Computed values

compound; symmetry; method; me* [m_0]
CaU(PO4)2; Pnma; r2SCAN+U; 10.00
MgNa₆S₄; P6₃mc, No. 186; DFT-r2SCAN; 0.32
FeLi₄O₁₂Te₂V; P1, No. 1; r2SCAN+U; 3.10
Cl₂CuF₂Rb₂; Immm, No. 71; DFT-r2SCAN; 4.80
K2BaPbF8; P2/m; DFT-r2SCAN; 1.70
AgBi₅Te₈; F4̄3m, No. 216; r2SCAN+rVV10; 0.36
C₁₈H₂₆Cl₂N₂; P1̄, No. 2; r2SCAN+rVV10; 8.50
AgLi₂PS₄; Pmn2₁, No. 31; DFT-r2SCAN; 1.00
B₆BrCs₃H₁₂S₄; P6₃mc, No. 186; DFT-r2SCAN; 1.90
K2CuBr4; P4/mmm; r2SCAN+rVV10; 7.90
Br₅Cs₂LiSr; Cmc2₁, No. 36; r2SCAN+rVV10; 0.43
GeHgO₄Rb₂; I4̄, No. 82; DFT-r2SCAN; 0.44
NaO₈Sb₅; P1̄, No. 2; DFT-r2SCAN; 1.80
Pt2RhO6; C2/m; r2SCAN+rVV10; 3.60
B₂Ba₂CaO₆; R3̄m, No. 166; DFT-r2SCAN; 0.56
F₈NaYZn₂; I422, No. 97; DFT-r2SCAN; 0.59
O₁₅P₅Pb₂Rb; Pc, No. 7; DFT-r2SCAN; 1.20
Cs3Rb2NaBr6; C2/m; r2SCAN+rVV10; 0.39
O₆Se₂SrTl₂; C2/m, No. 12; r2SCAN+rVV10; 0.69
Cs₃NpO₆Sr₂; C2/m, No. 12; DFT-r2SCAN; 13.00
MgS₄ScV; Imma, No. 74; DFT-r2SCAN; 1.20
Bi₂CdS₄; C2/m, No. 12; r2SCAN+rVV10; 0.31
Fr2PdF4; P4/mmm; DFT-r2SCAN; 5.30
F₄O₅Tc₂; P2₁/c, No. 14; r2SCAN+rVV10; 21.00